Relaxed structures from a DFT study of the aqueous oxidation of the In-As bond of In(OH)2(H2O)-AsH2 (a cluster model of InAs) by H2O2; 2 further explicit waters, multistep oxidation

They can include metastable forms and fragments. Learned potentials proposed many of the starting structures.

The reactants' complex (1 As, 12 H, 1 In and 7 O atoms, singlet), relaxed in B3LYP-D4 in a continuum of water:
21
pbc="F F F"
O -1.868 1.266 0.689
In -0.349 1.318 -0.767
O -0.062 -0.764 -1.048
O 1.161 1.478 0.886
As -0.009 3.152 -2.555
O -1.628 -1.059 1.754
O -1.757 -1.932 0.606
O 1.07 -0.758 2.249
O 2.06 -2.002 0.002
H -2.733 1.457 0.294
H -0.218 -0.999 -1.975
H 1.49 -1.326 1.559
H 1.173 0.641 1.46
H 0.627 2.154 -3.521
H -1.408 2.908 -3.119
H -1.816 -0.13 1.363
H -1.099 -1.543 -0.053
H 0.102 -0.935 2.15
H 2.07 1.603 0.567
H 1.909 -2.956 -0.077
H 1.286 -1.575 -0.464

An intermediate (1 As, 12 H, 1 In and 7 O atoms, singlet), relaxed in B3LYP-D4 in a continuum of water:
21
pbc="F F F"
O -0.771 -1.334 3.155
In 0.019 -0.631 1.391
O -0.329 -1.82 -0.29
O 2.08 -0.429 1.542
As -1.022 1.669 0.492
O 0.604 -0.052 -2.14
O -1.307 1.587 -1.272
O 2.724 0.936 -0.665
O -2.776 -1.026 -1.225
H -1.739 -1.287 3.109
H -0.052 -2.739 -0.153
H 2.555 0.443 0.188
H 2.315 0.02 2.369
H -0.21 2.926 0.661
H -2.385 2.09 0.955
H 0.325 -0.812 -1.568
H -2.537 -0.089 -1.348
H 1.412 0.298 -1.69
H 3.605 0.655 -0.953
H -1.934 -1.421 -0.887
H -0.58 1.015 -1.671

An intermediate (1 As, 12 H, 1 In and 7 O atoms, singlet), relaxed in B3LYP-D4 in a continuum of water:
21
pbc="F F F"
O 0.225 1.302 -1.315
In 0.011 -0.744 -0.953
O -1.74 -0.796 -2.556
O -1.418 -1.326 0.451
As 2.039 -0.714 0.969
O -0.423 2.675 0.863
O 1.497 -0.434 2.662
O 0.88 -2.113 -2.24
O -1.022 0.454 2.417
H -0.335 1.558 -2.064
H -1.429 -0.651 -3.466
H -2.294 -1.371 0.038
H -0.849 1.29 1.92
H 3.148 0.308 0.851
H 2.879 -1.949 1.187
H -0.163 2.188 0.024
H 0.555 -0.095 2.629
H -2.414 -0.112 -2.407
H 1.738 -2.383 -1.879
H -1.274 -0.2 1.707
H 0.389 3.111 1.163

An intermediate (1 As, 12 H, 1 In and 7 O atoms, singlet), relaxed in B3LYP-D4 in a continuum of water:
21
pbc="F F F"
O 0.756 -0.868 1.275
In 0.859 1.04 0.063
O 0.457 -0.04 -1.705
O -2.195 -0.253 -1.747
As 2.89 2.593 0.449
O -1.109 1.593 0.727
O -1.938 2.081 -0.365
O 0.973 -2.522 -0.854
O -1.863 -0.666 1.884
H -0.181 -0.942 1.609
H 0.867 0.368 -2.483
H -2.418 -0.984 -1.151
H -1.196 -0.252 -1.795
H 2.663 2.56 1.959
H 3.834 1.393 0.495
H -2.153 1.249 -0.862
H 0.872 -1.611 0.623
H 0.853 -1.662 -1.344
H 1.875 -2.812 -1.058
H -2.104 -0.504 2.808
H -1.744 0.239 1.473

An intermediate (1 As, 12 H, 1 In and 7 O atoms, singlet), relaxed in B3LYP-D4 in a continuum of water:
21
pbc="F F F"
O 1.07 -1.706 1.042
In 1.09 0.301 -0.266
O 0.413 -0.869 -1.873
O -2.218 -0.762 -1.667
As 3.46 1.145 0.353
O -0.777 0.759 0.759
O -1.755 1.383 -0.121
O 0.317 2.136 -1.632
O -1.55 -1.588 1.684
H 0.143 -1.82 1.387
H 0.76 -1.77 -1.788
H -2.514 -1.504 -1.119
H -1.225 -0.892 -1.771
H 2.928 2.543 0.665
H 3.297 0.686 1.801
H -2.059 0.613 -0.682
H 1.632 -1.617 1.828
H -0.588 2.162 -1.232
H 0.746 2.965 -1.367
H -1.771 -1.518 2.625
H -1.399 -0.647 1.372

The products' complex (1 As, 12 H, 1 In and 7 O atoms, singlet), relaxed in B3LYP-D4 in a continuum of water:
21
pbc="F F F"
O 0.634 1.354 1.303
In -0.87 -0.135 0.638
O -1.95 -0.768 2.241
O -1.726 1.044 -0.833
As 0.573 -3.211 0.094
O 0.475 -1.423 -0.27
O -0.261 -0.453 -2.788
O -0.365 3.309 -0.255
O 2.685 0.032 0.179
H 1.514 1.013 0.975
H -1.555 -1.594 2.566
H -2.694 1.04 -0.776
H -0.883 0.161 -2.344
H 0.25 -3.15 1.594
H -0.881 -3.575 -0.24
H 0.118 -0.941 -2.021
H 0.444 2.192 0.795
H 0.175 3.58 -1.013
H -0.951 2.58 -0.595
H 3.291 -0.418 0.786
H 1.977 -0.637 -0.035

The products' complex (1 As, 12 H, 1 In and 7 O atoms, singlet), relaxed in B3LYP-D4 in a continuum of water:
21
pbc="F F F"
O 1.311 1.741 1.522
In -0.516 0.588 0.61
O -1.307 0.301 2.48
O -2.311 -0.556 -0.281
As 1.827 -1.957 0.59
O 0.845 -0.711 -0.302
O 1.482 1.288 -2.141
O -0.767 2.18 -0.693
O -0.803 -1.84 -2.08
H 1.999 1.901 0.854
H -0.678 0.62 3.145
H -2.727 -1.152 0.363
H -1.929 -1.141 -0.995
H 2.085 -1.161 1.877
H 0.667 -2.718 1.253
H 1.477 0.474 -1.587
H 1.082 2.62 1.868
H 0.692 1.762 -1.793
H -1.597 2.071 -1.182
H -0.762 -2.806 -2.019
H -0.071 -1.504 -1.488

The reactants' complex (1 As, 12 H, 1 In and 7 O atoms, singlet), relaxed in B3LYP-D4 in a continuum of water:
21
pbc="F F F"
O -0.584 0.38 1.983
In -0.066 1.014 0.038
O 0.014 -0.9 -0.901
O 2.207 0.689 0.72
As 0.149 3.378 -0.99
O -2.269 -1.459 1.344
O -1.45 -2.433 0.653
O -2.492 0.807 -0.235
O 2.463 -1.756 -0.38
H 0.212 0.152 2.485
H -0.265 -0.849 -1.827
H -2.731 0.707 -1.171
H 2.405 -2.499 0.24
H 1.468 3.011 -1.668
H -0.671 2.967 -2.212
H -1.582 -0.816 1.741
H -0.926 -1.871 -0.007
H -2.666 -0.07 0.18
H 2.795 1.317 0.27
H 2.47 -0.212 0.386
H 1.518 -1.556 -0.648
